crystal & space group & method & absolute local spin moment on Mn including SOC [Bohr magnetons] \\
\hline
tetragonal hafnium manganese silicide (HfMnSi) & P4/nmm, no. 129 & r²SCAN & 2.46 \\